formula  method  result
gas-phase oxidative addition Ir(MeCp) + HBr → IrH(MeCp)Br  ωB97X-D3(BJ)  q(Ir) (Hirshfeld, product) 0.11 e
gas-phase insertion reaction of SiCl2 with IrCl3 giving Ir(SiCl3)Cl2  ωB97X-D3(BJ)  q(Ir) (Hirshfeld, product) 0.18 e; q(Si) (Hirshfeld, product) 0.27 e